DFT results

crystal & space group & case & functional & remark & result \\
\hline
Ge5Si4C & Imm2 & +3% biaxial strain in the (001) plane, other dimensions held & r²SCAN & - & mean nearest-neighbour distance 2.335 Å; shortest bond length from Ge to its first coordination sphere 2.246 Å; longest Ge bond length in the first coordination shell 2.444 Å \\
CsAgCdSe2 & #119 & - & GGA-PBEsol & - & heat of formation -0.68 eV atom⁻¹ \\
LaPb2 & #65 & - & SevenNet-l3i5 (machine-learned potential) & doubtful: it relaxed to a cell whose proportions differ from the given one's by over 8% & cell volume per atom 31.9 A^3/atom \\
Mg2AgGaTe3Se & #9 & - & PET-OMat-S (machine-learned potential) & - & heat of formation -0.62 eV atom⁻¹ \\
ZrIr6Al & P4/mmm & - & r2SCAN+SOC & - & cell volume per atom 14.8 A^3/atom \\
Ta4PtCu3Al4 & #38 & at 10 GPa & r²SCAN & - & DOS within ~0.4 eV of EF 0.552 states/eV per atom \\
HfZrNb4Mo2C6 & #6 & - & HSE & - & DOS within ~0.4 eV of EF 0.239 states/eV per atom \\
Pb5Ge2Sn3 & #44 & - & r²SCAN & - & heat of formation 0.17 eV atom⁻¹ \\
TiMoPt4 & #47 & - & r²SCAN & - & volumetric mass density 16.83 g/cm3; mean nearest-neighbour distance 2.745 Å; a-axis lattice constant 2.792 Å; b lattice parameter 3.870 Å; c-axis length 8.442 Å; avg. NN distance at the Ti site (12 neighbors) 2.776 Å \\
TiTaCo6 & #225 & - & r²SCAN & - & ν (Hill average) 0.265; longitudinal sound speed in the polycrystalline material 6.442 km s⁻¹; polycrystalline shear wave velocity 3.642 km s⁻¹; Debye temperature (elastic) 535.6 K \\
Fe3Co3PdNi5 & Pmm2 & - & PET-OMat-S (machine-learned potential) & - & heat of formation -0.04 eV atom⁻¹ \\
Mn7Ge & #225 & - & PET-OMat-S (machine-learned potential) & - & cell volume per atom 12.0 A^3/atom \\